DFT results

1. Rh$_8$Ti, film, in (110) orientation,, about 11 Å thick ({100} on the underlying cubic axes), with Ru for the outermost Rh: DFT (PBEsol) average DOS within approximately ±0.2 eV of the Fermi level 1.400 states/eV per atom
2. SnAlS$_2$ (R-3m): BLYP average DOS within approximately ±0.2 eV of the Fermi level 0.175 states/eV per atom, mean carrier speed at the Fermi energy 8.558 10⁵ m/s
3. Mo$_3$WTaS$_{10}$ (Cm), nanosheet, 2 layers: r2SCAN+D3(BJ) average DOS within approximately ±0.2 eV of the Fermi level 0.238 states/eV per atom
4. ZnPdMg$_3$ (C2/m): DFT (PBEsol) average DOS within approximately ±0.2 eV of the Fermi level 0.297 states/eV per atom, arithmetic mean of the Voigt and Reuss shear moduli 24.49 GPa, polycrystalline Young's modulus (Hill) 64.97 GPa, Hill-averaged Poisson ratio 0.327, speed of sound (longitudinal, polycrystalline) 4.503 km s⁻¹, aggregate shear-wave velocity V$_S$ 2.285 km s⁻¹
5. Ga$_3$ZnY$_4$(010) surface (Imm2), 10.7 Å film: DFT (PBEsol) average DOS within approximately ±0.2 eV of the Fermi level 1.052 states/eV per atom
6. Zn$_3$NiZr$_2$(10-10) surface (P6$_3$/mmc), 8.8 Å film: HISS average DOS within approximately ±0.2 eV of the Fermi level 0.493 states/eV per atom, spin polarization P close to the Fermi level -1.43 %, maximum local spin moment 0.896 μB
7. Cu$_2$AgSrSb$_2$ (P-3m1): DFT (r2SCAN) average DOS within approximately ±0.2 eV of the Fermi level 0.451 states/eV per atom
8. NiFeCaAs$_2$ (I-4m2): PBEsol+SOC (remark: not the ground state) average DOS within approximately ±0.2 eV of the Fermi level 0.629 states/eV per atom, maximum local spin moment 1.683 μB, magnitude of the largest atomic orbital magnetic moment 0.051 μB